Relaxed structures from a DFT study of interstitial In near the interface of amorphous Al2O3 on amorphous InGa3Zn2O8

They can include metastable forms and reference structures, such as a clean host or a free molecule. Learned potentials proposed many of the starting structures, and made any amorphous part.

A periodic cell (Al104Ga60In21O316Zn40, charge +3), relaxed in HSE06:
541
Lattice="11 11 0 -11 11 0 0 0 25.3497" pbc="T T T"
Ga -2.662 3.884 0.228
O -3.182 9.349 0.221
O 7.893 9.368 0.218
O 0.21 9.901 0.238
Ga -2.607 14.898 0.202
O 0.287 20.908 0.282
In 2.526 3.891 0.389
In 2.534 14.919 0.372
Zn 3.56 11.727 0.633
O -5.401 7.184 0.697
Zn -3.566 11.279 0.663
Zn 7.571 11.32 0.691
Zn -7.41 11.691 0.671
O 5.916 7.153 0.915
Ga -1.468 9.061 0.926
Ga -5.439 16.192 0.908
Ga -1.396 20.089 0.912
Ga 3.191 7.289 1.016
Ga 5.535 16.226 0.961
Ga 3.448 18.334 0.972
O -2.128 5.464 1.138
O 3.701 5.492 1.076
O -2.033 16.447 1.15
O 3.681 16.468 1.117
In -0.125 6.162 1.19
O 1.379 7.722 1.184
O -5.219 14.164 1.184
O 5.782 14.176 1.211
In -0.014 17.186 1.224
O 1.519 18.717 1.171
O -2.035 2.829 1.623
O -1.974 13.798 1.552
Zn -0.018 13.871 1.621
Zn -0.081 2.897 1.673
O 3.225 10.143 1.671
O 0.342 11.961 1.705
O -8.024 13.324 1.68
O 2.93 13.332 1.656
O 0.341 1.009 1.759
Zn 1.368 9.838 1.841
O -7.732 10.153 1.769
Zn -9.566 9.682 1.898
O -2.057 10.515 2.137
O 8.988 10.543 2.139
O 6.296 11.349 2.154
O -4.73 11.373 2.229
O -1.167 7.762 2.334
O -1.123 18.801 2.324
O 0.695 4.523 2.359
O 0.725 15.484 2.354
Ga -4.956 13.123 2.631
Ga 6.008 13.072 2.624
O -7.078 7.828 2.744
O 3.908 7.825 2.669
Zn -2.665 17.441 2.735
O -5.039 5.503 2.804
Zn -2.741 6.349 2.797
O -5.025 16.427 2.778
Ga 5.648 7.268 2.914
O -3.764 7.969 3.141
Ga -0.753 11.388 3.088
Ga 10.272 11.405 3.146
Zn -2.259 14.65 3.195
Zn -2.331 3.555 3.346
Ga -5.411 7.283 3.32
O 7.261 7.976 3.286
Ga 3.795 9.949 3.364
In 7.306 10.008 3.434
Ga 2.782 13.069 3.439
Ga -7.16 9.905 3.472
In -3.731 9.982 3.461
Ga -8.194 13.037 3.459
O 0.332 9.849 3.564
O 0.355 20.846 3.597
O 1.011 6.769 3.945
Ga -0.277 8.076 3.931
O 4.61 13.529 3.868
O -6.356 13.582 3.873
Zn -6.264 15.606 3.907
O 0.95 17.74 3.897
O 7.198 13.375 4.015
O -3.72 13.516 3.952
Zn 4.775 15.557 3.952
Ga -0.295 19.081 3.971
Ga 1.234 4.865 4.088
O 2.805 11.396 4.082
Ga 1.215 15.844 4.094
O -8.127 11.392 4.177
O -2.203 16.217 4.22
O -1.075 1.849 4.303
O -2.352 5.165 4.325
Zn 2.885 7.163 4.319
O 5.385 9.954 4.298
O -1.022 12.814 4.262
Zn 2.811 18.132 4.282
O -5.593 9.747 4.403
O 1.734 2.998 4.555
O 1.696 13.955 4.59
O 3.074 16.188 4.689
O 3.112 5.21 4.764
O 2.972 8.997 4.931
O 8.619 10.652 4.949
O -8.067 8.924 5.012
O -2.433 10.673 4.966
O -5.919 7.196 5.141
O 5.032 7.264 5.07
Zn -9.418 10.345 5.104
Zn 1.554 10.345 5.059
Ga -2.717 12.517 5.192
Ga 8.206 12.444 5.292
O -0.938 8.056 5.628
Ga 5.436 13.367 5.583
Ga -5.531 13.503 5.561
Ga 4.715 8.957 5.705
O 5.847 15.188 5.689
O -5.073 15.309 5.693
O -0.956 18.999 5.657
Zn -0.358 2.934 5.838
O 0.497 4.721 5.837
Zn -0.224 13.827 5.806
O 0.477 15.686 5.844
Ga -6.414 8.84 5.96
In -3.092 15.886 6.042
O -4.385 12.196 6.111
In -3.243 4.949 6.222
O 6.511 11.994 6.18
Zn 4.797 5.901 6.341
Zn 4.776 16.858 6.432
O -2.316 2.807 6.532
In 2.403 3.894 6.516
O -2.242 13.84 6.498
In 2.428 14.885 6.515
Zn -0.279 6.371 6.585
Zn -0.312 17.304 6.628
In -1.942 9.551 6.69
In 9.126 9.575 6.695
O 0.651 10.374 6.705
O 3.956 13.347 6.748
O 0.543 21.279 6.684
O -6.957 13.54 6.753
O -6.486 10.447 6.983
O 7.133 9.13 7.189
O -3.95 9.165 7.213
O 4.572 9.783 7.317
Ga -4.71 10.818 7.33
O 0.923 2.49 7.409
O 1.348 7.139 7.434
O -1.835 5.71 7.454
O 0.984 13.446 7.464
O -1.941 16.699 7.465
O 1.268 18.016 7.529
Ga 6.256 10.712 7.633
O -4.714 6.012 7.659
O 6.135 6.143 7.742
Zn -9.572 11.607 7.742
Zn 1.738 11.625 7.66
O 3.595 5.198 7.812
O -6.804 8.038 7.761
Ga 0.838 8.829 7.764
O 3.606 16.08 7.759
Ga 0.839 19.73 7.75
O 8.735 11.219 8.125
O -2.19 11.257 8.085
Ga -6.595 12.844 8.402
O -0.912 8.871 8.455
Ga 4.424 12.962 8.487
In -2.988 13.224 8.468
In 8.013 13.242 8.521
O -0.884 19.863 8.492
Ga -7.169 9.764 8.647
O -4.895 12.15 8.675
O 6.105 12.268 8.724
Zn 2.843 17.696 8.732
Zn 2.615 6.678 8.838
In -4.857 7.823 8.776
In 6.35 7.937 8.756
O -7.918 11.707 8.841
Ga -5.725 15.883 8.818
O -8.979 9.458 8.903
O 3.245 11.646 8.918
O 1.983 9.506 8.975
Ga 5.419 15.85 8.969
O -3.912 4.018 9.109
Ga 0.293 2.726 9.16
Zn -2.283 5.161 9.236
Ga 3.862 9.648 9.214
Ga 0.317 13.749 9.192
O -4.064 14.914 9.27
Zn -2.313 16.178 9.271
O -1.415 14.252 9.521
O 0.202 0.847 9.593
O -1.383 3.248 9.557
O 4.262 7.782 9.564
O -5.564 9.688 9.628
O 5.781 9.895 9.581
O -6.593 14.194 9.659
O 4.434 14.33 9.68
O 1.515 3.934 9.838
Ga -1.435 10.935 9.77
Ga 9.556 10.931 9.789
O 0.165 11.94 9.802
Ga -1.53 7.937 9.917
O 1.546 14.933 9.899
O -3.126 18.238 9.912
O -6.162 6.318 9.98
O -3.257 7.376 9.982
Ga -1.415 18.911 9.953
Zn -9.174 10.935 10.312
Zn 1.84 11.101 10.317
O -1.018 6.247 10.365
O -0.943 17.225 10.44
O 5.317 5.636 10.518
Zn -4.715 11.192 10.517
O -2.823 12.014 10.574
O 8.259 12.068 10.603
O 1.885 6.886 10.666
Zn 6.392 11.401 10.655
O 2.108 17.909 10.672
Ga 2.888 3.154 10.787
Ga 3.043 14.36 10.868
O -1.21 9.494 10.986
O -1.21 20.485 11.017
In 0.577 5.353 11.24
O 3.063 9.802 11.209
In 0.735 16.407 11.242
Ga 4.657 7.135 11.349
O -8.018 9.779 11.316
In -5.14 14.853 11.384
O -8.721 12.564 11.456
O 2.428 12.721 11.507
In -1.84 2.63 11.737
In -1.778 13.499 11.681
Zn -3.19 6.363 11.767
Ga 2.112 8.306 11.837
Ga 4.425 17.393 11.786
Zn -3.131 17.49 11.796
Ga 2.213 19.28 11.939
O 3.75 4.09 12.045
O -5.663 12.127 11.988
O -3.088 15.427 12.048
O -0.026 3.539 12.14
O 5.328 12.082 12.111
O -0.132 14.614 12.112
O 3.547 15.678 12.065
O -2.794 4.503 12.171
O 6.209 7.544 12.174
O -4.943 6.99 12.421
Zn -7.352 11.18 12.452
Zn 3.698 11.186 12.484
O 3.537 7.53 12.799
O -0.678 12.002 12.834
Ga 1.098 12.457 12.828
O -0.715 1.023 12.854
Ga 1.057 1.453 12.88
Ga -1.157 9.155 12.86
Ga -1.076 20.161 12.891
O -2.541 7.936 12.974
O 0.62 8.362 12.987
O 3.5 18.482 13.023
O 0.65 19.341 13.023
O -2.401 18.861 13.078
O 0.661 5.658 13.318
O 0.682 16.658 13.329
O 2.023 10.969 13.467
Ga -4.743 12.606 13.493
Ga 6.219 12.862 13.486
O -5.016 14.518 13.518
Ga -4.286 8.32 13.571
Ga 6.872 8.455 13.622
O -8.971 11.023 13.568
O -2.935 13.074 13.616
O 8.06 13.131 13.653
O 6.022 14.68 13.715
Zn 3.974 3.996 13.85
O -4.467 10.166 13.837
Al -3.161 15.028 13.836
Zn 4.163 15.166 13.786
Al -3.157 4.126 13.858
Al 0.186 4.073 13.923
O 6.67 10.226 13.855
Al 0.168 15.07 13.879
O 1.415 2.773 14.05
O 1.383 13.77 14.001
Al 0.721 7.09 14.278
Al 0.721 18.079 14.313
O -1.275 10.026 14.479
O 9.722 10.04 14.491
O -1.457 4.054 14.632
Al 3.807 7.499 14.633
Ga -1.521 11.92 14.63
Ga 9.451 11.953 14.624
O -1.486 15.022 14.559
O -3.525 16.586 14.709
O -3.487 5.639 14.818
O 4.235 5.698 14.918
Al -7.236 7.527 14.872
O 5.787 7.632 15.011
O 3.449 9.266 15.046
O 4.23 16.732 15.031
O -5.191 7.658 15.125
Al 2.089 10.447 15.137
O 2.173 6.859 15.192
O -7.552 9.314 15.164
Al -8.912 10.474 15.22
O -5.458 12.361 15.198
O 5.549 12.413 15.194
O -0.635 7.292 15.341
O 2.113 17.832 15.303
Al 6.521 10.925 15.433
O -0.65 18.29 15.365
Al -4.508 10.839 15.457
O 3.315 14.455 15.51
O 3.326 3.454 15.598
Al -5.118 16.809 15.587
Al -5.102 5.831 15.652
Al -2.231 17.502 15.682
Al 1.514 2.539 15.847
O 0.889 4.343 15.816
Al -2.198 6.508 15.75
Al 1.532 13.522 15.791
O 0.831 15.297 15.796
Al 2.55 16.148 15.847
O -0.424 1.95 15.894
Al 2.563 5.194 15.86
O -0.422 12.926 15.854
Al -0.993 8.995 15.988
O 0.754 9.637 16.009
O -2.905 11.386 15.957
O 8.124 11.416 15.987
O 2.346 11.958 16.001
O -2.739 19.219 16.048
Al -1.02 20.001 15.985
O -2.681 8.231 16.124
O -8.658 11.988 16.079
O 0.72 20.66 16.054
Al -6.179 13.702 16.232
Al 4.822 13.754 16.204
Al -1.179 3.579 16.409
Al -1.141 14.575 16.371
O -5.116 15.123 16.401
O 5.782 9.795 16.522
O 5.85 15.174 16.516
O -5.216 9.78 16.613
Al 6.602 8.2 16.744
Al 4.127 9.307 16.697
Al -4.33 8.217 16.805
Al -6.88 9.334 16.836
O -1.964 16.189 16.879
O -2.859 2.91 16.997
O -1.952 5.21 16.959
O -6.909 7.614 17.03
O -2.833 13.879 16.958
O 4.208 7.628 17.081
O -4.255 17.363 17.128
O -4.246 6.395 17.209
Al -3.616 15.434 17.334
Al -3.629 4.471 17.392
Al -2.949 12.229 17.526
Al 8.055 12.258 17.538
O 2.665 5.341 17.602
O -8.074 10.213 17.645
O 2.987 10.194 17.578
O 2.619 16.29 17.592
Al 1.242 9.622 17.74
O -6.61 12.962 17.714
O 4.384 12.977 17.68
O 1.636 13.578 17.731
O 1.634 2.611 17.784
Al 1.189 20.639 17.788
Al -8.245 12.043 17.941
Al 2.782 12.023 17.886
O -0.698 9.13 18.061
Al 2.9 17.958 18.14
O -0.751 20.141 18.099
O -0.588 3.499 18.195
Al 2.992 6.995 18.18
O 1.52 7.968 18.23
O -0.573 14.487 18.175
O 1.46 18.968 18.243
O 6.613 11.622 18.33
Al 1.313 4.364 18.373
O -4.37 11.628 18.369
Al 1.276 15.333 18.361
Al 0.014 1.84 18.549
O -4.041 8.532 18.533
O 6.936 8.524 18.459
O 1.033 11.215 18.546
O -1.501 11.836 18.455
O 9.448 11.858 18.533
Al 0.046 12.813 18.508
O 0.233 5.745 18.591
O -10.028 11.244 18.582
O 0.211 16.733 18.605
Al -3.665 17.825 18.923
Al -1.426 5.082 18.96
Al -3.635 6.836 18.989
Al -0.125 7.448 18.959
Al -1.446 16.063 18.951
Al -0.173 18.44 18.959
O -3.395 4.819 19.112
O -1.884 6.887 19.104
O -3.41 15.789 19.057
O -1.92 17.861 19.057
Al -5.773 12.536 19.24
Al 5.219 12.567 19.218
Al -1.412 10.271 19.311
Al 6.471 10.061 19.365
Al 9.538 10.27 19.355
Al -4.534 10.017 19.507
O -6.255 9.373 19.56
O 4.842 9.344 19.688
O -7.535 11.937 19.688
O 3.488 11.922 19.653
O 3.553 6.804 19.816
O 3.548 17.784 19.751
O 2 4.264 20.09
O 6.054 6.439 20.092
O -4.949 6.452 20.127
O 6.061 13.917 20.127
O 1.986 15.242 20.065
O 8.038 10.063 20.227
O -2.886 10.185 20.217
O 0.602 12.894 20.214
O -4.966 13.916 20.157
O 0.573 1.926 20.253
Al 1.135 11.143 20.443
Al -9.934 11.175 20.477
Al -4.771 15.701 20.536
Al 6.231 15.705 20.538
Al -6.033 7.851 20.558
O -8.845 9.744 20.58
O 2.249 9.732 20.607
O -5.213 11.456 20.645
O 5.798 11.473 20.626
O -1.112 4.705 20.678
O 0.313 7.496 20.674
Al 5.013 7.83 20.674
O -0.405 10.298 20.721
Al -7.166 10.452 20.666
Al 3.914 10.489 20.685
O -1.138 15.701 20.673
O 0.252 18.497 20.68
Al 3.038 16.496 20.817
O -0.48 21.349 20.777
Al 3.036 5.512 20.867
Al 1.418 14.017 21.235
Al 1.402 3.048 21.257
O -4.652 8.754 21.381
O 4.456 15.592 21.386
O 4.473 4.643 21.457
Al 0.137 5.835 21.539
Al 1.841 8.144 21.544
Al -4.34 12.808 21.487
Al 6.662 12.826 21.481
Al 0.141 16.816 21.525
Al 1.795 19.157 21.518
O 6.345 8.552 21.68
O -7.313 8.228 21.837
O 3.7 8.138 21.938
Al -3.267 9.635 21.857
Al 7.699 9.559 21.9
O 1.896 17.268 21.907
O -3.724 4.868 22.035
O 1.883 6.246 21.964
O 8.341 13.338 21.973
O -2.671 13.364 21.955
O -3.736 15.895 22.037
Al -2.033 4.217 22.146
Al -2.056 15.213 22.132
O 1.112 11.408 22.237
O 2.791 13.425 22.238
O -9.911 11.417 22.272
O -8.228 13.459 22.265
O 0.496 3.984 22.404
O 0.535 14.989 22.372
Al -0.269 10.184 22.542
O -7.019 10.931 22.475
O 4.023 10.906 22.498
Al 4.224 14.376 22.649
Al -0.285 21.189 22.591
O -1.81 9.069 22.683
Al -6.775 14.378 22.671
O -1.8 20.058 22.712
O -1.136 6.04 22.758
O -3.798 11.125 22.833
O 5.717 13.46 22.843
O -1.103 17.014 22.779
O 7.194 11.083 22.866
O -5.299 13.426 22.853
O 0.897 8.835 23.026
Al -8.44 11.829 23.04
Al 2.578 11.802 23.025
O 0.905 19.837 23.032
Al -4.362 5.75 23.436
O -5.915 6.417 23.384
Al -6.729 7.92 23.445
Al -2.461 12.393 23.449
Al -1.696 7.484 23.508
Al -5.539 10.816 23.48
Al 8.524 12.355 23.457
Al -4.328 16.774 23.462
Al -1.637 18.473 23.53
Al 4.28 7.919 23.555
Al 5.473 10.786 23.552
O 5.119 6.427 23.675
O -0.965 11.493 23.816
O 10.029 11.482 23.883
O -1.671 14.738 23.911
O -1.683 3.781 23.95
O -3.366 7.119 23.983
Al 0.091 14.976 24.036
O -3.301 18.107 24.02
Al 0.079 3.969 24.072
O -5.521 9.136 24.053
O 5.452 9.136 24.228
O -6.879 14.469 24.43
O 4.106 14.484 24.405
O -8.032 8.039 24.624
O 2.909 8.023 24.67
O 2.125 11.539 24.668
O -8.847 11.576 24.698
O -4.334 4.575 24.826
Al 1.059 8.407 24.768
Al -5.222 13.566 24.762
Al 5.762 13.6 24.762
O -4.275 15.557 24.818
Al 1.138 19.402 24.774
O -5.799 11.824 24.911
O 5.163 11.878 24.898
O -3.415 12.902 24.858
O 7.587 12.924 24.862
O 0.965 5.155 25.017
O -0.715 7.704 24.97
Al -4.373 8.178 25.018
O 0.558 13.595 25.038
O 0.967 16.149 24.999
O -0.639 18.708 24.984
O 0.561 2.608 25.089
Al 6.704 8.171 25.06
Al 0.443 0.764 25.234
Al 0.409 11.757 25.159
